formula	space group	system	method	remark	DOS within ~0.4 eV of E$_F$ [states/eV per atom]
IrPt2CuAl8	C222	neutral Al-on-Pt antisite (next to 8 Al and 2 Ir), 36-atom cell	r²SCAN	-	0.380
HfNbSn$_2$S$_8$ (hafnium niobium tin sulfide)	-	neutral tin-site vacancy (site 2 of 2) in a sheet, 36 atoms per supercell	SOGGA	-	0.283
WMo7	R-3m	neutral W vacancy, 32-atom cell	r2SCAN+SOC	doubtful	0.564
Hf-Pt-Zn compound HfPt$_9$Zn$_2$	P4/mmm, no. 123	-	r2SCAN+SOC	-	0.661
LaCo3CuC	P6/mmm	-	r2SCAN+SOC	-	0.708
Sc$_2$Se (scandium selenide)	P6$_3$/mmc, no. 194	chlorine replacing selenium, 1/8 substitution	MS0	-	1.215
Hf-Pt-Cu-Zn compound Hf$_3$PtCu$_2$Zn$_3$	P31m, no. 157	neutral interstitial carbon, 27 atoms per supercell	optB88-vdW	-	0.621
Pt-Ni-Cu-Al compound PtNi$_2$Cu$_3$Al$_6$	Fmm2, no. 42	lead replacing aluminum (next to 6 Al, 2 Cu, 4 Ni and 2 Pt), 1/12 substitution	r²SCAN	-	0.240